Simulation summary

With DD-PBE0 on HSE06 geometries, we obtain for a C_O-N_O pair in monoclinic hafnium(IV) oxide (charge 0, spin 1/2, on the O site with 4 Hf at a mean 2.20 Å and the O site with 3 Hf at a mean 2.08 Å, about C1 symmetry, nucleus: Hf with 5 O at 2.02 to 2.40 Å, 1 N at 2.09 Å and 1 C at 2.17 Å, 2.17 Å from the atom with the most spin) (remark: this charge is never the stable one; the isotropic part lacks core polarization) an isotropic ¹⁷⁷Hf hyperfine coupling a of -11.2 MHz and an axial ¹⁷⁷Hf hyperfine coupling b (A∥ = a + 2b) of 0.36 MHz.